First-principles data

Formula; Case; Functional; Remark; Result
amorphous TiO2 with 4.1 OH per 100 Å² of surface; "reaction [C4H9S]* + MoO2Cl2 → Cl* + [C4H9S]MoO2Cl at a full inhibitor layer of butanethiol (bound by BuSH + OH* → C4H9S* + H2O; 2.7 per nm²), at a gas pressure of 10 Pa, in a 1.46 nm² simulation cell"; transition-state theory on r2SCAN+rVV10; "not checked against measurements; in the adsorbed product the ligand only bridges to the surface; no saddle was found; one patch of a glass that a learned potential made; the products lie above the transition state; with estimated vibrations"; "log10 of the net turnover frequency in s⁻¹ at 250 °C, neglecting competing reactions 4.1; log10 of the net turnover frequency in s⁻¹ at 400 °C, neglecting competing reactions 4.1; log10 of the net turnover frequency in s⁻¹ at 550 °C, neglecting competing reactions 4.1"
pristine Ru(0001); "reaction HfI4 → HfI3* + I* at a full inhibitor layer of trimethoxy(propyl)silane (bound by Si(nPr)(OMe)3 → SiC6H15O3* + ½ H2; 1.9 per nm²), at a gas pressure of 10 Pa, in a 1.57 nm² simulation cell"; transition-state theory on r2SCAN+rVV10; "not checked against measurements; from a constrained structure, not a true saddle; other bonds change too; the inhibitors move aside, over an unknown barrier; the top may be a constrained point on the way into the layer; with estimated vibrations"; "log10 of the net turnover frequency in s⁻¹ at 150 °C, neglecting competing reactions 4.0; log10 of the net turnover frequency in s⁻¹ at 250 °C, neglecting competing reactions 3.9; log10 of the net turnover frequency in s⁻¹ at 350 °C, neglecting competing reactions 3.9"